{"compound": "adsorbed cyclo-CCH(O)CH2CH2CHCHCH2CH2 on the (100) surface of rhodium", "method": "rev-vdW-DF2", "shortest interfacial O–Rh bond, adsorbate O to surface Rh [Å]": 2.07, "shortest interfacial C–Rh bond, adsorbate C to surface Rh [Å]": 2.01, "shortest interfacial H–Rh bond, adsorbate H to surface Rh [Å]": 1.91, "r(O–C) within the adsorbate [Å]": 1.43, "maximum C-C bond length within the adsorbate [Å]": 1.54, "r(C–H) within the adsorbate [Å]": 1.15}